Simulation summary

Crystal & Symmetry & Theory & Remark & Mixing enthalpy with respect to I4̄ La₂GeMoO₈ and I4̄ Y₂GeMoO₈ [meV/atom] \\
\hline
tetragonal LaYGeMoO₈ & No. 82 & r2SCAN meta-GGA & doubtful: the cell and its end members may not have kept one structure & 13.72 \\